Computed values

At the rev-vdW-DF2 level, the elementary step Ti(NH2)Br3* → TiBr3* + NH2* on TiN(100) with mixed N/Ti termination shows a Ti-N distance in the transition state (breaking bond) of 4.18 Å, a magnitude of the transition state's imaginary frequency (rigid slab) of 71 cm-1, a net Bader charge on the adsorbate in the transition state of -0.86 e and a zero-point correction to the forward barrier of -0.05 eV.